{"compound": "fluorinated (10-10)-oriented wurtzite ZnO, fluorine areal density 11.9×10¹⁴ cm⁻²", "system": "top Zn atom (originally bonded to 4 F and 1 O) carrying 1 TMEDA (TMEDA = tetramethylethylenediamine), surface area of 1.34 nm² per cell", "method": "r2SCAN+rVV10", "remark": "a state may be metastable; the surface is metastable, as it has a lower form", "Bader charge of the Zn atom [e]": 1.32, "total Bader charge on the ligands [e]": 0.32, "Δz(Zn), outward positive [Å]": 1.42, "shortest bond distance from the Zn atom to the surface [Å]": 1.98, "no. of Zn-surface bonds left": 3}